First-principles data

tetragonal Si<sub>6</sub>C<sub>5</sub>Ge [P-4m2] | DFT-PBEsol | density of states N(E) averaged over approximately E<sub>F</sub> ± 0.4 eV: 0.132 states/eV per atom
Ga8Se5S3 [P3m1], Ge substituting for Ga (site 2 of 8), 1 in 24 | HSE06+D3(BJ) | calculated widest band gap in the vicinity of the Fermi level: 0.638 eV | calculated energy gap between occupied and unoccupied states: 0.243 eV | largest local spin magnetic moment μ<sub>spin</sub>: 0.155 μ_B
orthorhombic Y<sub>2</sub>Co<sub>2</sub>Ga [Cmmm], (100)-oriented surface, 3.7 Å thick | DFT-HSE06 | density of states N(E) averaged over approximately E<sub>F</sub> ± 0.2 eV: 0.514 states/eV per atom | spin polarization ratio near the Fermi energy: 11.93 % | largest local spin magnetic moment μ<sub>spin</sub>: 1.573 μ_B
hexagonal dilithium peroxide [P6<sub>3</sub>/mmc], lithium-site germanium (site 2 of 2), 1 out of 16 | DFT (LDA) | net spin magnetic moment per cell: 3 μ_B | largest local spin magnetic moment μ<sub>spin</sub>: 0.288 μ_B
Bi4Si3O12 [I-43d], V substituting for Si, 1 in 6 | PBEsol+U | calculated energy gap between occupied and unoccupied states: 2.259 eV
orthorhombic Cu<sub>5</sub>Ge [Cmmm] | r²SCAN-L | density of states N(E) averaged over approximately E<sub>F</sub> ± 0.2 eV: 0.306 states/eV per atom
monoclinic ZnCd<sub>5</sub>S<sub>2</sub>SeTe<sub>3</sub> [Cm] | DFT-r2SCAN | harmonic mean of the directional hole effective masses: 0.242 m_0 | ΔH<sub>mix</sub> relative to Cd<sub>6</sub>S<sub>2</sub>SeTe<sub>3</sub> (Cm) and Zn<sub>6</sub>S<sub>2</sub>SeTe<sub>3</sub> (Cm): 8.307 meV/atom
monoclinic Ca<sub>6</sub>S<sub>5</sub> [C2/m], sulfur-site nitrogen (site 3 of 3), 1 out of 15 | DFT-r2SCAN | substitutional energy: 2.98 eV